- monoclinic MoTe2, r2SCAN cell and atomic positions, with c > a > b: PBEsol + Boltzmann transport with a constant mean free path (remark: not checked against measurements; without dispersion, so weakly bound layers or chains may lie too far apart) transverse orbital magnetoresistance Δρ/ρ (averaged over three axes, with field times mean free path at 100 T nm) 4.9 %, transverse orbital magnetoresistance Δρ/ρ (averaged over three axes, with field times mean free path at 1000 T nm) 150 %, longitudinal orbital magnetoresistance Δρ/ρ (averaged over three axes, with field times mean free path at 100 T nm) 1.4 %, longitudinal orbital magnetoresistance Δρ/ρ (averaged over three axes, with field times mean free path at 1000 T nm) 18 %
- Hf2Si (I4/mcm), structure optimized with r2SCAN: HSE06 + Boltzmann transport with a constant mean free path (remark: not checked against measurements) transverse orbital magnetoresistance Δρ/ρ (averaged over three axes, with field times mean free path at 100 T nm) 2.7 %, transverse orbital magnetoresistance Δρ/ρ (averaged over three axes, with field times mean free path at 1000 T nm) 66 %, longitudinal orbital magnetoresistance Δρ/ρ (averaged over three axes, with field times mean free path at 100 T nm) 1.1 %, longitudinal orbital magnetoresistance Δρ/ρ (averaged over three axes, with field times mean free path at 1000 T nm) 17 %
- LiRh2Si2 (P4/mbm), structure optimized with r2SCAN: r2SCAN + Boltzmann transport with a constant mean free path (remark: not checked against measurements) transverse orbital magnetoresistance Δρ/ρ (averaged over three axes, with field times mean free path at 100 T nm) 1.9 %, transverse orbital magnetoresistance Δρ/ρ (averaged over three axes, with field times mean free path at 1000 T nm) 40 %, longitudinal orbital magnetoresistance Δρ/ρ (averaged over three axes, with field times mean free path at 100 T nm) 0.95 %, longitudinal orbital magnetoresistance Δρ/ρ (averaged over three axes, with field times mean free path at 1000 T nm) 19 %
- ScIr3B (Pm-3m), structure optimized with r2SCAN: LAK + Boltzmann transport with a constant mean free path (remark: not checked against measurements) transverse orbital magnetoresistance Δρ/ρ (averaged over three axes, with field times mean free path at 100 T nm) 0.36 %, transverse orbital magnetoresistance Δρ/ρ (averaged over three axes, with field times mean free path at 1000 T nm) 21 %, longitudinal orbital magnetoresistance Δρ/ρ (averaged over three axes, with field times mean free path at 100 T nm) 0.33 %, longitudinal orbital magnetoresistance Δρ/ρ (averaged over three axes, with field times mean free path at 1000 T nm) 18 %
- SrPtSb (P-6m2), structure optimized with r2SCAN: HSE06 + Boltzmann transport with a constant mean free path (remark: not checked against measurements; without dispersion, so weakly bound layers or chains may lie too far apart) transverse orbital magnetoresistance Δρ/ρ (averaged over three axes, with field times mean free path at 100 T nm) 0.13 %, transverse orbital magnetoresistance Δρ/ρ (averaged over three axes, with field times mean free path at 1000 T nm) 8.2 %, longitudinal orbital magnetoresistance Δρ/ρ (averaged over three axes, with field times mean free path at 100 T nm) 0.031 %, longitudinal orbital magnetoresistance Δρ/ρ (averaged over three axes, with field times mean free path at 1000 T nm) 1.9 %
- Li2AgPb (F-43m), structure optimized with r2SCAN: HSE06 + Boltzmann transport with a constant mean free path (remark: not checked against measurements) transverse orbital magnetoresistance Δρ/ρ (averaged over three axes, with field times mean free path at 100 T nm) 0.77 %, transverse orbital magnetoresistance Δρ/ρ (averaged over three axes, with field times mean free path at 1000 T nm) 24 %, longitudinal orbital magnetoresistance Δρ/ρ (averaged over three axes, with field times mean free path at 100 T nm) 0.83 %, longitudinal orbital magnetoresistance Δρ/ρ (averaged over three axes, with field times mean free path at 1000 T nm) 19 %
- Li8Pb3 (R-3m), structure optimized with r2SCAN: HSE06 + Boltzmann transport with a constant mean free path (remark: not checked against measurements) transverse orbital magnetoresistance Δρ/ρ (averaged over three axes, with field times mean free path at 100 T nm) 1.5 %, transverse orbital magnetoresistance Δρ/ρ (averaged over three axes, with field times mean free path at 1000 T nm) 50 %, longitudinal orbital magnetoresistance Δρ/ρ (averaged over three axes, with field times mean free path at 100 T nm) 0.67 %, longitudinal orbital magnetoresistance Δρ/ρ (averaged over three axes, with field times mean free path at 1000 T nm) 25 %
- TlS (R-3m), structure optimized with r2SCAN: r2SCAN + Boltzmann transport with a constant mean free path (remark: not checked against measurements; without dispersion, so weakly bound layers or chains may lie too far apart; its Fermi surface is small, so slight doping could change this greatly; it has a gap, or nearly one, in some functional, so may be no metal) transverse orbital magnetoresistance Δρ/ρ (averaged over three axes, with field times mean free path at 100 T nm) 3.9 %, transverse orbital magnetoresistance Δρ/ρ (averaged over three axes, with field times mean free path at 1000 T nm) 210 %, longitudinal orbital magnetoresistance Δρ/ρ (averaged over three axes, with field times mean free path at 100 T nm) 0.80 %, longitudinal orbital magnetoresistance Δρ/ρ (averaged over three axes, with field times mean free path at 1000 T nm) 11 %
- CaGa4 (I4/mmm), r2SCAN structure: LAK + Boltzmann transport with a constant mean free path (remark: not checked against measurements) transverse orbital magnetoresistance Δρ/ρ (averaged over three axes, with field times mean free path at 100 T nm) 3.9 %, transverse orbital magnetoresistance Δρ/ρ (averaged over three axes, with field times mean free path at 1000 T nm) 69 %, longitudinal orbital magnetoresistance Δρ/ρ (averaged over three axes, with field times mean free path at 100 T nm) 2.4 %, longitudinal orbital magnetoresistance Δρ/ρ (averaged over three axes, with field times mean free path at 1000 T nm) 30 %
- Y2Ni2In (P4/mbm), structure optimized with r2SCAN: LAK + Boltzmann transport with a constant mean free path (remark: not checked against measurements) transverse orbital magnetoresistance Δρ/ρ (averaged over three axes, with field times mean free path at 100 T nm) 2.9 %, transverse orbital magnetoresistance Δρ/ρ (averaged over three axes, with field times mean free path at 1000 T nm) 62 %, longitudinal orbital magnetoresistance Δρ/ρ (averaged over three axes, with field times mean free path at 100 T nm) 1.0 %, longitudinal orbital magnetoresistance Δρ/ρ (averaged over three axes, with field times mean free path at 1000 T nm) 12 %
- CoGa3 (P4_2/mnm), structure optimized with r2SCAN: r2SCAN + Boltzmann transport with a constant mean free path (remark: not checked against measurements) transverse orbital magnetoresistance Δρ/ρ (averaged over three axes, with field times mean free path at 100 T nm) 2.3 %, transverse orbital magnetoresistance Δρ/ρ (averaged over three axes, with field times mean free path at 1000 T nm) 72 %, longitudinal orbital magnetoresistance Δρ/ρ (averaged over three axes, with field times mean free path at 100 T nm) 1.8 %, longitudinal orbital magnetoresistance Δρ/ρ (averaged over three axes, with field times mean free path at 1000 T nm) 39 %
- Y2Pd2In (P4/mbm), r2SCAN structure: LAK + Boltzmann transport with a constant mean free path (remark: not checked against measurements) transverse orbital magnetoresistance Δρ/ρ (averaged over three axes, with field times mean free path at 100 T nm) 3.8 %, transverse orbital magnetoresistance Δρ/ρ (averaged over three axes, with field times mean free path at 1000 T nm) 77 %, longitudinal orbital magnetoresistance Δρ/ρ (averaged over three axes, with field times mean free path at 100 T nm) 1.0 %, longitudinal orbital magnetoresistance Δρ/ρ (averaged over three axes, with field times mean free path at 1000 T nm) 14 %
- Ba3Pb5 (Cmcm), r2SCAN structure, axes b < a < c: r2SCAN + Boltzmann transport with a constant mean free path (remark: not checked against measurements) transverse orbital magnetoresistance Δρ/ρ (averaged over three axes, with field times mean free path at 100 T nm) 3.1 %, transverse orbital magnetoresistance Δρ/ρ (averaged over three axes, with field times mean free path at 1000 T nm) 84 %, longitudinal orbital magnetoresistance Δρ/ρ (averaged over three axes, with field times mean free path at 100 T nm) 2.0 %, longitudinal orbital magnetoresistance Δρ/ρ (averaged over three axes, with field times mean free path at 1000 T nm) 33 %
- Ba5Ga5Pb (P-6m2), structure optimized with r2SCAN: r2SCAN + Boltzmann transport with a constant mean free path (remark: not checked against measurements) transverse orbital magnetoresistance Δρ/ρ (averaged over three axes, with field times mean free path at 100 T nm) 1.5 %, transverse orbital magnetoresistance Δρ/ρ (averaged over three axes, with field times mean free path at 1000 T nm) 43 %, longitudinal orbital magnetoresistance Δρ/ρ (averaged over three axes, with field times mean free path at 100 T nm) 0.57 %, longitudinal orbital magnetoresistance Δρ/ρ (averaged over three axes, with field times mean free path at 1000 T nm) 10 %
- Hf2GaSb3 (P-4m2), structure optimized with r2SCAN: r2SCAN + SOC + Boltzmann transport with a constant mean free path (remark: not checked against measurements) transverse orbital magnetoresistance Δρ/ρ (averaged over three axes, with field times mean free path at 100 T nm) 1.1 %, transverse orbital magnetoresistance Δρ/ρ (averaged over three axes, with field times mean free path at 1000 T nm) 47 %, longitudinal orbital magnetoresistance Δρ/ρ (averaged over three axes, with field times mean free path at 100 T nm) 0.35 %, longitudinal orbital magnetoresistance Δρ/ρ (averaged over three axes, with field times mean free path at 1000 T nm) 12 %
- BaCu4As2 (R-3m), r2SCAN structure: r2SCAN + Boltzmann transport with a constant mean free path (remark: not checked against measurements) transverse orbital magnetoresistance Δρ/ρ (averaged over three axes, with field times mean free path at 100 T nm) 1.2 %, transverse orbital magnetoresistance Δρ/ρ (averaged over three axes, with field times mean free path at 1000 T nm) 42 %, longitudinal orbital magnetoresistance Δρ/ρ (averaged over three axes, with field times mean free path at 100 T nm) 0.45 %, longitudinal orbital magnetoresistance Δρ/ρ (averaged over three axes, with field times mean free path at 1000 T nm) 13 %
- Zr5Al4 (P6_3/mcm), structure optimized with r2SCAN: HSE06 + Boltzmann transport with a constant mean free path (remark: not checked against measurements) transverse orbital magnetoresistance Δρ/ρ (averaged over three axes, with field times mean free path at 100 T nm) 3.3 %, transverse orbital magnetoresistance Δρ/ρ (averaged over three axes, with field times mean free path at 1000 T nm) 55 %, longitudinal orbital magnetoresistance Δρ/ρ (averaged over three axes, with field times mean free path at 100 T nm) 1.5 %, longitudinal orbital magnetoresistance Δρ/ρ (averaged over three axes, with field times mean free path at 1000 T nm) 21 %
- 1212-type TlSr2CaCu2O7, structure optimized with r2SCAN: r2SCAN + Boltzmann transport with a constant mean free path (remark: not checked against measurements) transverse orbital magnetoresistance Δρ/ρ (averaged over three axes, with field times mean free path at 100 T nm) 0.78 %, transverse orbital magnetoresistance Δρ/ρ (averaged over three axes, with field times mean free path at 1000 T nm) 36 %, longitudinal orbital magnetoresistance Δρ/ρ (averaged over three axes, with field times mean free path at 100 T nm) 0.21 %, longitudinal orbital magnetoresistance Δρ/ρ (averaged over three axes, with field times mean free path at 1000 T nm) 10 %
- SrAg (Pnma), r²SCAN geometry, b < c < a setting: PBEsol + Boltzmann transport with a constant mean free path (remark: not checked against measurements) transverse orbital magnetoresistance Δρ/ρ (averaged over three axes, with field times mean free path at 100 T nm) 3.0 %, transverse orbital magnetoresistance Δρ/ρ (averaged over three axes, with field times mean free path at 1000 T nm) 56 %, longitudinal orbital magnetoresistance Δρ/ρ (averaged over three axes, with field times mean free path at 100 T nm) 1.3 %, longitudinal orbital magnetoresistance Δρ/ρ (averaged over three axes, with field times mean free path at 1000 T nm) 22 %
- Li2PdSb (F-43m), r2SCAN structure: HSE06 + Boltzmann transport with a constant mean free path (remark: not checked against measurements) transverse orbital magnetoresistance Δρ/ρ (averaged over three axes, with field times mean free path at 100 T nm) 0.51 %, transverse orbital magnetoresistance Δρ/ρ (averaged over three axes, with field times mean free path at 1000 T nm) 18 %, longitudinal orbital magnetoresistance Δρ/ρ (averaged over three axes, with field times mean free path at 100 T nm) 0.45 %, longitudinal orbital magnetoresistance Δρ/ρ (averaged over three axes, with field times mean free path at 1000 T nm) 16 %
- Mg3Co2Ga7 (C2/c), r2SCAN-optimized geometry with lattice parameters a < c < b: PBEsol + Boltzmann transport with a constant mean free path (remark: not checked against measurements) transverse orbital magnetoresistance Δρ/ρ (averaged over three axes, with field times mean free path at 100 T nm) 5.1 %, transverse orbital magnetoresistance Δρ/ρ (averaged over three axes, with field times mean free path at 1000 T nm) 110 %, longitudinal orbital magnetoresistance Δρ/ρ (averaged over three axes, with field times mean free path at 100 T nm) 2.8 %, longitudinal orbital magnetoresistance Δρ/ρ (averaged over three axes, with field times mean free path at 1000 T nm) 43 %
- SrIn2 (P6_3/mmc), structure optimized with r2SCAN: r2SCAN + Boltzmann transport with a constant mean free path (remark: not checked against measurements) transverse orbital magnetoresistance Δρ/ρ (averaged over three axes, with field times mean free path at 100 T nm) 4.6 %, transverse orbital magnetoresistance Δρ/ρ (averaged over three axes, with field times mean free path at 1000 T nm) 160 %, longitudinal orbital magnetoresistance Δρ/ρ (averaged over three axes, with field times mean free path at 100 T nm) 1.2 %, longitudinal orbital magnetoresistance Δρ/ρ (averaged over three axes, with field times mean free path at 1000 T nm) 10 %
- Bi2PdO4 (I4cm), structure optimized with r2SCAN: r2SCAN + Boltzmann transport with a constant mean free path (remark: not checked against measurements; it has a gap, or nearly one, in some functional, so may be no metal) transverse orbital magnetoresistance Δρ/ρ (averaged over three axes, with field times mean free path at 100 T nm) 1.0 %, transverse orbital magnetoresistance Δρ/ρ (averaged over three axes, with field times mean free path at 1000 T nm) 47 %, longitudinal orbital magnetoresistance Δρ/ρ (averaged over three axes, with field times mean free path at 100 T nm) 0.37 %, longitudinal orbital magnetoresistance Δρ/ρ (averaged over three axes, with field times mean free path at 1000 T nm) 4.2 %
- YZnGa (P63/mmc), r2SCAN structure: r2SCAN + SOC + Boltzmann transport with a constant mean free path (remark: not checked against measurements) transverse orbital magnetoresistance Δρ/ρ (averaged over three axes, with field times mean free path at 100 T nm) 2.4 %, transverse orbital magnetoresistance Δρ/ρ (averaged over three axes, with field times mean free path at 1000 T nm) 55 %, longitudinal orbital magnetoresistance Δρ/ρ (averaged over three axes, with field times mean free path at 100 T nm) 0.59 %, longitudinal orbital magnetoresistance Δρ/ρ (averaged over three axes, with field times mean free path at 1000 T nm) 10 %
- LuNi2Si2 (I4/mmm), structure optimized with r2SCAN: LAK + Boltzmann transport with a constant mean free path (remark: not checked against measurements) transverse orbital magnetoresistance Δρ/ρ (averaged over three axes, with field times mean free path at 100 T nm) 0.89 %, transverse orbital magnetoresistance Δρ/ρ (averaged over three axes, with field times mean free path at 1000 T nm) 24 %, longitudinal orbital magnetoresistance Δρ/ρ (averaged over three axes, with field times mean free path at 100 T nm) 0.49 %, longitudinal orbital magnetoresistance Δρ/ρ (averaged over three axes, with field times mean free path at 1000 T nm) 13 %
- L12 Pd3Sn (Pm-3m), structure optimized with r2SCAN: r2SCAN + Boltzmann transport with a constant mean free path (remark: not checked against measurements) transverse orbital magnetoresistance Δρ/ρ (averaged over three axes, with field times mean free path at 100 T nm) 2.8 %, transverse orbital magnetoresistance Δρ/ρ (averaged over three axes, with field times mean free path at 1000 T nm) 110 %, longitudinal orbital magnetoresistance Δρ/ρ (averaged over three axes, with field times mean free path at 100 T nm) 2.2 %, longitudinal orbital magnetoresistance Δρ/ρ (averaged over three axes, with field times mean free path at 1000 T nm) 48 %
- AlB2-type BaGa2, structure optimized with r2SCAN: PBEsol + Boltzmann transport with a constant mean free path (remark: not checked against measurements) transverse orbital magnetoresistance Δρ/ρ (averaged over three axes, with field times mean free path at 100 T nm) 1.1 %, transverse orbital magnetoresistance Δρ/ρ (averaged over three axes, with field times mean free path at 1000 T nm) 30 %, longitudinal orbital magnetoresistance Δρ/ρ (averaged over three axes, with field times mean free path at 100 T nm) 0.34 %, longitudinal orbital magnetoresistance Δρ/ρ (averaged over three axes, with field times mean free path at 1000 T nm) 12 %
- Ca2MgPt2 (Immm), r2SCAN-optimized geometry with lattice parameters a < b < c: PBEsol + Boltzmann transport with a constant mean free path (remark: not checked against measurements) transverse orbital magnetoresistance Δρ/ρ (averaged over three axes, with field times mean free path at 100 T nm) 1.2 %, transverse orbital magnetoresistance Δρ/ρ (averaged over three axes, with field times mean free path at 1000 T nm) 32 %, longitudinal orbital magnetoresistance Δρ/ρ (averaged over three axes, with field times mean free path at 100 T nm) 0.59 %, longitudinal orbital magnetoresistance Δρ/ρ (averaged over three axes, with field times mean free path at 1000 T nm) 13 %
- IrSn2 (Fm-3m), r2SCAN structure: r2SCAN + Boltzmann transport with a constant mean free path (remark: not checked against measurements) transverse orbital magnetoresistance Δρ/ρ (averaged over three axes, with field times mean free path at 100 T nm) 1.3 %, transverse orbital magnetoresistance Δρ/ρ (averaged over three axes, with field times mean free path at 1000 T nm) 23 %, longitudinal orbital magnetoresistance Δρ/ρ (averaged over three axes, with field times mean free path at 100 T nm) 1.1 %, longitudinal orbital magnetoresistance Δρ/ρ (averaged over three axes, with field times mean free path at 1000 T nm) 20 %
- NbNiAs (Pnma), r2SCAN cell and atomic positions, with c > a > b: r2SCAN + Boltzmann transport with a constant mean free path (remark: not checked against measurements) transverse orbital magnetoresistance Δρ/ρ (averaged over three axes, with field times mean free path at 100 T nm) 7.8 %, transverse orbital magnetoresistance Δρ/ρ (averaged over three axes, with field times mean free path at 1000 T nm) 210 %, longitudinal orbital magnetoresistance Δρ/ρ (averaged over three axes, with field times mean free path at 100 T nm) 4.1 %, longitudinal orbital magnetoresistance Δρ/ρ (averaged over three axes, with field times mean free path at 1000 T nm) 44 %
- B2 YAu (Pm-3m), r2SCAN structure: r2SCAN + SOC + Boltzmann transport with a constant mean free path (remark: not checked against measurements) transverse orbital magnetoresistance Δρ/ρ (averaged over three axes, with field times mean free path at 100 T nm) 0.37 %, transverse orbital magnetoresistance Δρ/ρ (averaged over three axes, with field times mean free path at 1000 T nm) 15 %, longitudinal orbital magnetoresistance Δρ/ρ (averaged over three axes, with field times mean free path at 100 T nm) 0.091 %, longitudinal orbital magnetoresistance Δρ/ρ (averaged over three axes, with field times mean free path at 1000 T nm) 2.5 %
- SrZn2Ge2 (I4/mmm), structure optimized with r2SCAN: r2SCAN + SOC + Boltzmann transport with a constant mean free path (remark: not checked against measurements) transverse orbital magnetoresistance Δρ/ρ (averaged over three axes, with field times mean free path at 100 T nm) 3.8 %, transverse orbital magnetoresistance Δρ/ρ (averaged over three axes, with field times mean free path at 1000 T nm) 93 %, longitudinal orbital magnetoresistance Δρ/ρ (averaged over three axes, with field times mean free path at 100 T nm) 1.8 %, longitudinal orbital magnetoresistance Δρ/ρ (averaged over three axes, with field times mean free path at 1000 T nm) 23 %